Computed values

amorphous multicomponent oxide with In, Ga and Zn cations in a mole ratio of 1:1:2, O atom (bonded to 2 Ga and 2 Zn; 3.40 Å from the defect) at interstitial H (charge +1; as a hydroxyl; nearest metals Zn at 2.3 Å, Zn at 2.5 Å, Ga at 2.5 Å, In at 2.9 Å and Ga at 3.0 Å) by HSE06 on r2SCAN geometries (remark: such values missed their lab check; a learned potential made the glass; the sign means little, as η is near 1) -> oxygen-17 quadrupolar coupling C_Q -3.42 MHz
underdense amorphous InGaZnO4 of density 5.53 g/cm³, O atom (bonded to 2 Ga and 2 Zn at 1.86 to 2.24 Å), pristine structure from quench run 6 by r²SCAN (remark: such values missed their lab check; a learned potential made the glass) -> oxygen-17 quadrupolar coupling C_Q -2.08 MHz, EFG asymmetry parameter η 0.88
non-crystalline Ga-Zn oxide of metal composition Ga:Zn = 5:1, O atom (bonded to 2 Ga and 1 Zn at 1.85 to 2.01 Å), pristine structure from quench run 2 by r2SCAN with semicore states (remark: such values missed their lab check; a learned potential made the glass) -> oxygen-17 quadrupolar coupling C_Q 5.44 MHz
non-crystalline In-Ga oxide of metal composition In:Ga = 1:2, O atom (bonded to 1 In and 2 Ga at 1.86 to 2.16 Å), pristine structure from quench run 1 by LAK on r2SCAN geometries (remark: such values missed their lab check; a learned potential made the glass) -> oxygen-17 quadrupolar coupling C_Q 4.89 MHz